crystal  space group  functional  result
lithium copper oxide LiCu2O2  Pnma, No. 62  r2SCAN shifted to the HSE06 gap  long-wavelength refractive index 2.37; electronic part of the relative permittivity (ε_el) 5.61; index of refraction at 589 nm 2.55; optical anisotropy Δn in the long-wavelength limit 0.285; refractive-index anisotropy at 589 nm 0.390; absorption threshold for vertical transitions at α = 1 μm⁻¹ 2.60 eV
ErYNCl3  C2/m  r2SCAN+rVV10 shifted to the HSE06 gap  long-wavelength refractive index 1.99; electronic part of the relative permittivity (ε_el) 3.95; index of refraction at 589 nm 2.04; optical anisotropy Δn in the long-wavelength limit 0.057; refractive-index anisotropy at 589 nm 0.065; ν_d 28
NdDy3S6  P21/m  r2SCAN shifted to the HSE06 gap  long-wavelength refractive index 2.50; electronic part of the relative permittivity (ε_el) 6.26; index of refraction at 589 nm 2.68; optical anisotropy Δn in the long-wavelength limit 0.027; refractive-index anisotropy at 589 nm 0.039; absorption threshold for vertical transitions at α = 1 μm⁻¹ 2.45 eV
La2(C3H2O6)3·6H2O  R32, No. 155  r2SCAN+rVV10 shifted to the HSE06 gap  long-wavelength refractive index 1.54; electronic part of the relative permittivity (ε_el) 2.38; index of refraction at 589 nm 1.56; optical anisotropy Δn in the long-wavelength limit 0.035; refractive-index anisotropy at 589 nm 0.036; ν_d 58
CrK3O8P2  C2/m, No. 12  r2SCAN+U shifted to the HSE06 gap  long-wavelength refractive index 1.66; electronic part of the relative permittivity (ε_el) 2.77; index of refraction at 589 nm 1.68; optical anisotropy Δn in the long-wavelength limit 0.021; refractive-index anisotropy at 589 nm 0.024; ν_d 52
rubidium thallium manganese fluoride Rb2TlMn2F7  I4/mmm, No. 139  r2SCAN+U shifted to the HSE06 gap  long-wavelength refractive index 1.59; electronic part of the relative permittivity (ε_el) 2.52; index of refraction at 589 nm 1.61; optical anisotropy Δn in the long-wavelength limit 0.004; refractive-index anisotropy at 589 nm 0.005; ν_d 50
TlNiAlF6  P312  r2SCAN+U shifted to the HSE06 gap  long-wavelength refractive index 1.53; electronic part of the relative permittivity (ε_el) 2.34; index of refraction at 589 nm 1.55; optical anisotropy Δn in the long-wavelength limit 0.007; refractive-index anisotropy at 589 nm 0.009; ν_d 49
Po2RbSc  R-3m, No. 166  r2SCAN+rVV10 shifted to the HSE06 gap  long-wavelength refractive index 2.81; electronic part of the relative permittivity (ε_el) 7.88; index of refraction at 589 nm 3.61; optical anisotropy Δn in the long-wavelength limit 0.298; refractive-index anisotropy at 589 nm 0.914; absorption threshold for vertical transitions at α = 1 μm⁻¹ 1.90 eV
francium palladium oxide FrPd2O3  R-3m, No. 166  r2SCAN shifted to the HSE06 gap  long-wavelength refractive index 2.31; electronic part of the relative permittivity (ε_el) 5.36; index of refraction at 589 nm 2.58; optical anisotropy Δn in the long-wavelength limit 0.412; refractive-index anisotropy at 589 nm 0.599; absorption threshold for vertical transitions at α = 1 μm⁻¹ 2.19 eV
cesium scandium vanadium oxide CsScV2O7  C2, No. 5  r2SCAN shifted to the HSE06 gap  long-wavelength refractive index 1.81; electronic part of the relative permittivity (ε_el) 3.26; index of refraction at 589 nm 1.85; optical anisotropy Δn in the long-wavelength limit 0.135; refractive-index anisotropy at 589 nm 0.152; ν_d 28
Ba3Ge4Mn2O14  C2, No. 5  r2SCAN+U shifted to the HSE06 gap  long-wavelength refractive index 1.83; electronic part of the relative permittivity (ε_el) 3.36; index of refraction at 589 nm 1.87; optical anisotropy Δn in the long-wavelength limit 0.079; refractive-index anisotropy at 589 nm 0.093; ν_d 31
thallium yttrium manganese selenide TlYMnSe3  Cmcm, No. 63  r2SCAN+rVV10 shifted to the HSE06 gap  long-wavelength refractive index 2.64; electronic part of the relative permittivity (ε_el) 6.95; index of refraction at 589 nm 2.89; optical anisotropy Δn in the long-wavelength limit 0.099; refractive-index anisotropy at 589 nm 0.152; absorption threshold for vertical transitions at α = 1 μm⁻¹ 2.68 eV